With r²SCAN, we obtain for a neutral Ru interstitial in Ru5Al6 [C2/m] (33-atom cell) a density of states within about 0.4 eV of the Fermi level of 0.690 states/eV per atom.
With SevenNet-0 (machine-learned potential), we obtain for the Mn-Co-Ni compound Mn<sub>6</sub>Co<sub>5</sub>Ni [Immm, orthorhombic] a shear modulus (Hill average) of 27.92 GPa, a Young's modulus (Hill average) of 76.97 GPa, a Poisson's ratio (Hill average) of 0.379, a longitudinal speed of sound in a polycrystal of 4.319 km/s, a transverse speed of sound in a polycrystal of 1.910 km/s and an elastic Debye temperature of 277.7 K.
Calculations on substitutional gallium on the iridium site in rutile-type IrO<sub>2</sub> (1 in every 8 substituted) with r²SCAN yield a lattice constant a of 4.506 Å, a lattice constant c of 3.155 Å, a mean distance from the doped site to its 6 nearest neighbours of 1.973 Å and a change in volume per atom of -0.816 %.
With PET-MAD-S 1.6 (machine-learned potential), we obtain for Y4Pt6ZnPdCd4 [Cm] an energy of formation of -0.89 eV/atom.
Calculations on a neutral lanthanum vacancy in lanthanum scandium bismuth phosphide La<sub>2</sub>Sc<sub>2</sub>Bi<sub>2</sub>P [I4/mmm, tetragonal] (cell size N<sub>atoms</sub> = 35) with r2SCAN+SOC yield a density of states within about 0.4 eV of the Fermi level of 0.763 states/eV per atom.
With r2SCAN+SOC, we obtain for substitutional gold on the platinum site (site 4 of 4) in Pt-Cu-Sn compound Pt<sub>9</sub>CuSn<sub>2</sub> [P4/mmm, tetragonal] (1 in every 18 substituted) a density of states within about 0.4 eV of the Fermi level of 0.654 states/eV per atom.
With PBEsol, we obtain for a (110)-oriented surface of barium vanadium oxide Ba<sub>2</sub>V<sub>2</sub>O<sub>7</sub> [C2/m, monoclinic] (d<sub>slab</sub> = 12.3 Å) (remark: doubtful: the cells may differ in a second way, such as a distortion that only some of them made, so their differences needn't come from the stated change) a surface energy of 0.38 J/m2.
Calculations on Mo substituting for Fe in FeAl3Si2 [Pbcn] (1 in 4) with r2SCAN+rVV10 yield a density of states within about 0.4 eV of the Fermi level of 0.294 states/eV per atom.
Calculations on the potassium bromide KBr<sub>2</sub> [C2/m, monoclinic] with DD-r2SCANH yield a theoretical band gap of 4.98 eV.
Calculations on the (0001) surface of Pt2AgTe3 [P-3m1] (5.2 Å film) with MS-PBEl yield an ionization energy of 4.62 eV.
Calculations on the hafnium tantalum niobium nitride HfTa<sub>2</sub>NbN<sub>4</sub> [P3m1, trigonal] with PET-OMat-S (machine-learned potential) yield a volume of 11.0 Å³/atom.
With HSE06, we obtain for a (110) film of LiCl (about 12 Å thick, with Ag for the outermost Li) an electron affinity of 3.41 eV.